Calculated properties

[LC-ωPBE-D3(BJ)/SMD//B3LYP-D4] the aqueous cleavage of the Hf-N bond of Hf(OH)3-NH2 (a cluster model of the oxidised surface of a nitride of Hf) by HF with H3O⁺, 3 further explicit waters, etchant at 1 mol/L, its parts already together, a path on which the metal first binds the new group (remark: this method missed its lab check; the change with temperature is unreliable; the metal has fewer neighbors than in many solids, so may react far more easily than its film; the metal may hold too few waters; ωB97M-V's barriers on metals are below measured ones): log10 of the Eyring rate per bond in s⁻¹ (80 °C, 1 mol/L of preassociated etchant) = 6.1
[r2SCAN-D4/SMD//B3LYP-D4] the aqueous cleavage of the Si-N bond of SiF3-N(CH3)2 (a cluster model of SiCN) by water, 3 further explicit waters, in pure water, associative path (remark: this method missed its lab check; the change with temperature is unreliable; ωB97M-V's Si-N barriers are far below those from measured etch rates): log10 of the Eyring rate per bond in s⁻¹ (80 °C, in pure water) = 6.1, log10 of the Eyring rate per bond in s⁻¹ (160 °C, in pure water) = 6.0
[r2SCAN-D4/SMD//B3LYP-D4] oxidation of the Si-Si bond of SiH(OH)-Si by H2O2 with HCl in water, on an edge of a ten-atom silicon cage capped with H as on a (100) face (cluster model), 3 further explicit waters, etchant at 1 mol/L, its parts already together, multistep oxidation (remark: this method missed its lab check; the change with temperature is unreliable): log10 of the Eyring rate per bond in s⁻¹ (80 °C, 1 mol/L of preassociated etchant) = 0.2
[LC-ωPBE-D3(BJ)/SMD//B3LYP-D4] aqueous oxidation of an edge SiHF-Si linkage in an H-terminated 10-atom Si cluster that represents the (100) surface, by H2O2 in the presence of the F⁻ ion, 3 further explicit waters, etchant at 1 mol/L, its parts already together, multistep oxidation (remark: this method missed its lab check; the change with temperature is unreliable; B3LYP-D4 and ωB97M-V disagree, so the saddle may be misplaced): log10 of the Eyring rate per bond in s⁻¹ (80 °C, 1 mol/L of preassociated etchant) = -1.9
[DLPNO-CCSD(T)/CBS//B3LYP-D4 plus ωB97M-V/SMD solvation] reaction of F⁻ with the Si(SiH3)3–Br cluster model of halogen-etched Si that breaks the Si–Br bond in water, 1 further explicit water, etchant at 1 mol/L, associative path (remark: this method missed its lab check; the change with temperature is unreliable; rough, as its top isn't a saddle; with so few waters the barrier may be far off): log10 of the Eyring rate per bond in s⁻¹ (80 °C, 1 mol/L of etchant) = 7.6
[PBE0-D3(BJ)/SMD//B3LYP-D4] aqueous cleavage of the Si-O bond of Si(CH2Cl)(CH3)2-OSiH3 (a cluster model of a silylated oxide or low-k film) by F⁻, 3 further explicit waters, etchant at 1 mol/L, associative path (remark: this method missed its lab check; the change with temperature is unreliable): log10 of the Eyring rate per bond in s⁻¹ (80 °C, 1 mol/L of etchant) = -2.0
[PBE0-D3(BJ)/SMD//B3LYP-D4] Ti-N cleavage by F⁻(aq) in TiF3-NHTi(OH)3 (oxidized Ti nitride surface, cluster model), 3 further explicit waters, etchant at 1 mol/L, a path on which the metal first binds the new group (remark: this method missed its lab check; the change with temperature is unreliable; the metal has fewer neighbors than in many solids, so may react far more easily than its film; the metal may hold too few waters; ωB97M-V's barriers on metals are below measured ones; forms with a further bridge, which can be much lower, were left out): log10 of the Eyring rate per bond in s⁻¹ (80 °C, 1 mol/L of etchant) = 9.4
[r2SCAN-D4/SMD//B3LYP-D4] Ge(SiH3)2(OH)-SiH3 + NH4⁺/F⁻ (aqueous Ge–Si cleavage, SiGe cluster model), 3 further explicit waters, etchant at 1 mol/L, its parts already together, direct path with no adduct (remark: this method missed its lab check; the change with temperature is unreliable; rough, as its top isn't a saddle; ωB97M-V's barriers for Ge and SiGe are far above those from measured etch rates): log10 of the Eyring rate per bond in s⁻¹ (80 °C, 1 mol/L of preassociated etchant) = -10.2
[PBE0-D3(BJ)/SMD//B3LYP-D4] wet-etch step in which HF in water breaks the Ti-O bond of the TiO2 cluster model Ti(OH)3-OTi(OH)3, 4 further explicit waters, etchant at 1 mol/L, a path on which the metal first binds the new group (remark: this method missed its lab check; the change with temperature is unreliable; the metal has fewer neighbors than in many solids, so may react far more easily than its film; the metal may hold too few waters; ωB97M-V's barriers on metals are below measured ones; forms with a further bridge, which can be much lower, were left out): log10 of the Eyring rate per bond in s⁻¹ (80 °C, 1 mol/L of etchant) = 6.5
[ωB97M-V/C-PCM//B3LYP-D4] aqueous cleavage of the Si-O bond of Si(OH)2-O in the ring Si(OH)2O(SiH2O)3 (a cluster model of SiO2) by HF with H3PO4, 3 further explicit waters, etchant at 1 mol/L, its parts already together, associative path (remark: this method missed its lab check; the change with temperature is unreliable): log10 of the Eyring rate per bond in s⁻¹ (80 °C, 1 mol/L of preassociated etchant) = 1.3, log10 of the Eyring rate per bond in s⁻¹ (160 °C, 1 mol/L of preassociated etchant) = 1.3
[r2SCAN-D4/SMD//B3LYP-D4] the aqueous cleavage of the Si-C bond of Si(OH)2F-CH2SiH3 (a cluster model of SiC or SiCO) by OH⁻ with N(CH3)4⁺, 3 further explicit waters, etchant at 1 mol/L, its parts already together, associative path (remark: this method missed its lab check; the change with temperature is unreliable): log10 of the Eyring rate per bond in s⁻¹ (80 °C, 1 mol/L of preassociated etchant) = -4.3
[ωB97M-V/C-PCM//B3LYP-D4] wet-etch step in which HF in water breaks the Si-O bond of the SiO2 cluster model SiF3-OSiH3, 4 further explicit waters, etchant at 1 mol/L, associative path (remark: this method missed its lab check; the change with temperature is unreliable): log10 of the Eyring rate per bond in s⁻¹ (80 °C, 1 mol/L of etchant) = 6.2
[ωB97M-V/C-PCM//B3LYP-D4] H3O⁺-assisted aqueous reaction of HF with the low-k SiOCH model cluster Si(OH)2F-CH3 that breaks the Si–C bond, 3 further explicit waters, etchant at 1 mol/L, its parts already together, associative path (remark: this method missed its lab check; the change with temperature is unreliable): log10 of the Eyring rate per bond in s⁻¹ (80 °C, 1 mol/L of preassociated etchant) = -11.9
[r2SCAN-D4/SMD//B3LYP-D4] wet-chemical Ge-Si bond oxidation in SiGe (GeH2(OH)-SiH3 cluster) by aqueous H2O2 containing HF, 3 further explicit waters, etchant at 1 mol/L, its parts already together, multistep oxidation (remark: this method missed its lab check; the change with temperature is unreliable; ωB97M-V's barriers for Ge and SiGe are far above those from measured etch rates): log10 of the Eyring rate per bond in s⁻¹ (80 °C, 1 mol/L of preassociated etchant) = 0.9
[LC-ωPBE-D3(BJ)/SMD//B3LYP-D4] cleavage of the Si–Ge bond by aqueous F⁻ in the Si(OH)2F-GeH3 cluster model of SiGe, 3 further explicit waters, etchant at 1 mol/L, associative path (remark: this method missed its lab check; the change with temperature is unreliable; ωB97M-V's barriers for Ge and SiGe are far above those from measured etch rates): log10 of the Eyring rate per bond in s⁻¹ (80 °C, 1 mol/L of etchant) = 2.4
[DLPNO-CCSD(T)/CBS//B3LYP-D4 plus ωB97M-V/SMD solvation] attack of HF(aq) that breaks the Si–N bond of SiF3-NHSiH3 (a cluster representing silicon nitride), 4 further explicit waters, etchant at 1 mol/L, associative path (remark: this method missed its lab check; the change with temperature is unreliable; ωB97M-V's Si-N barriers are far below those from measured etch rates): log10 of the Eyring rate per bond in s⁻¹ (80 °C, 1 mol/L of etchant) = 5.9
[ωB97M-V/C-PCM//B3LYP-D4] rupture of the Si–N linkage of Si(NHSiH3)(NH2)2–NHSiH3 (a molecular model of silicon nitride) by H3PO4 and H3O⁺ acting together in water, 3 further explicit waters, etchant at 1 mol/L, its parts already together, associative path (remark: this method missed its lab check; the change with temperature is unreliable; probably overstates the barrier, as another protonated group would leave first; ωB97M-V's Si-N barriers are far below those from measured etch rates): log10 of the Eyring rate per bond in s⁻¹ (80 °C, 1 mol/L of preassociated etchant) = 5.6, log10 of the Eyring rate per bond in s⁻¹ (160 °C, 1 mol/L of preassociated etchant) = 6.7
[PBE0-D3(BJ)/SMD//B3LYP-D4] aqueous Ge–Ge bond scission in the Ge model cluster GeH2(GeH3)–GeH3 by HF, 2 further explicit waters, etchant at 1 mol/L, direct path with no adduct (remark: this method missed its lab check; the change with temperature is unreliable; ωB97M-V's barriers for Ge and SiGe are far above those from measured etch rates): log10 of the Eyring rate per bond in s⁻¹ (80 °C, 1 mol/L of etchant) = -13.8
[PBE0-D3(BJ)/SMD//B3LYP-D4] aqueous-phase reaction Sc(OH)F(H2O)-NHSc(OH)2(H2O) + H2O2 breaking the Sc-N bond but not the O-O bond of H2O2 (cluster model of ScN), 3 further explicit waters, etchant at 1 mol/L, a path on which the metal first binds the new group (remark: this method missed its lab check; the change with temperature is unreliable; the metal has fewer neighbors than in many solids, so may react far more easily than its film; the metal may hold too few waters; ωB97M-V's barriers on metals are below measured ones; forms with a further bridge, which can be much lower, were left out): log10 of the Eyring rate per bond in s⁻¹ (80 °C, 1 mol/L of etchant) = 6.0
[PBE0-D3(BJ)/SMD//B3LYP-D4] the aqueous cleavage of the Si-N bond of SiCl(OH)2-NHSiH3 (a cluster model of nitride with leftover Cl) by HF with H3PO4, 3 further explicit waters, etchant at 1 mol/L, its parts already together, associative path (remark: this method missed its lab check; the change with temperature is unreliable; ωB97M-V's Si-N barriers are far below those from measured etch rates): log10 of the Eyring rate per bond in s⁻¹ (80 °C, 1 mol/L of preassociated etchant) = 3.7, log10 of the Eyring rate per bond in s⁻¹ (160 °C, 1 mol/L of preassociated etchant) = 3.4
[LC-ωPBE-D3(BJ)/SMD//B3LYP-D4] the aqueous cleavage of the Si-N bond of Si(NHSiH3)2F-NHSiH3 (a cluster model of silicon nitride) by HF with H3PO4, 3 further explicit waters, etchant at 1 mol/L, its parts already together, associative path (remark: this method missed its lab check; the change with temperature is unreliable; another of the molecules may react from a side branch more easily; rough, as its top isn't a saddle; ωB97M-V's Si-N barriers are far below those from measured etch rates): log10 of the Eyring rate per bond in s⁻¹ (80 °C, 1 mol/L of preassociated etchant) = 5.6, log10 of the Eyring rate per bond in s⁻¹ (160 °C, 1 mol/L of preassociated etchant) = 5.1
[LC-ωPBE-D3(BJ)/SMD//B3LYP-D4] the aqueous cleavage of the Si-O bond of Si(GeH3)3-OH (a cluster model of SiGe) by F⁻, 3 further explicit waters, etchant at 1 mol/L, associative path (remark: this method missed its lab check; the change with temperature is unreliable): log10 of the Eyring rate per bond in s⁻¹ (80 °C, 1 mol/L of etchant) = -2.7
[DLPNO-CCSD(T)/CBS//B3LYP-D4 plus ωB97M-V/SMD solvation] acid hydrolysis of the Si–Cl bond in Si(SiH3)3–Cl (a cluster model of halogen-etched silicon) by H3O⁺ in aqueous solution, no further explicit waters, etchant at 1 mol/L, direct path with no adduct (remark: this method missed its lab check; the change with temperature is unreliable; with so few waters the barrier may be far off): log10 of the Eyring rate per bond in s⁻¹ (80 °C, 1 mol/L of etchant) = -18.0, log10 of the Eyring rate per bond in s⁻¹ (160 °C, 1 mol/L of etchant) = -13.3
[ωB97M-V/C-PCM//B3LYP-D4] aqueous oxidation of the Ge-Si bond of Ge(OH)2-Si on an edge of a ten-atom cage cut from silicon and capped with H, as on a (100) face, with Si elsewhere (a cluster model of SiGe) by H2O2, 3 further explicit waters, etchant at 1 mol/L, multistep oxidation (remark: this method missed its lab check; the change with temperature is unreliable; ωB97M-V's barriers for Ge and SiGe are far above those from measured etch rates): log10 of the Eyring rate per bond in s⁻¹ (80 °C, 1 mol/L of etchant) = -0.7